DFT results

| Crystal | Space group | Theory | Remark | Enthalpy of formation [eV atom⁻¹] |
|---|---|---|---|---|
| tetragonal CsK2OCl | P4/mbm | r²SCAN | - | -1.5 |
| tetragonal NaAlZrO4 | I-4 | TM | - | -2.8 |
| BaS3 | Aea2 | PET-OMat-S+D3(BJ) (machine-learned potential) | - | -1.2 |
| CsK2Rb2F5 | C2/m | PET-MAD-S 1.6+D3(BJ) (machine-learned potential) | - | -3.0 |
| orthorhombic VPd | Pmma | MACE-MPA-0 (machine-learned potential) | - | -0.2 |
| hexagonal Hf2GaO | P63/mmc | LAK | - | -1.4 |
| tetragonal RuNiCu | P4mm | r²SCAN | - | 0.2 |
| double perovskite LiBa2ReO6 | Fm-3m | GGA-PBEsol | - | -2.4 |
| Mo2AlRh | Cmmm | GGA-PBEsol | - | -0.2 |
| tetragonal Mg4AlSn | P4/mmm | GGA-PBEsol | - | 0.0 |
| Hf2TiS6 | C2/m | r²SCAN+D3(BJ) | - | -1.8 |
| SnPtS4 | Imma | PET-OMAD-S (machine-learned potential) | - | -0.4 |
| monoclinic SrCaO4 | P2/c | SevenNet-0 (machine-learned potential) | - | -1.9 |
| orthorhombic Al4GaSb4As | Imm2 | HSE | doubtful: it includes the strain energy of another functional's geometry | -0.3 |
| PdInSn | P63mc | r²SCAN+rVV10 | - | -0.3 |
| orthorhombic CaScZn4 | Pmmm | LDA | - | -0.3 |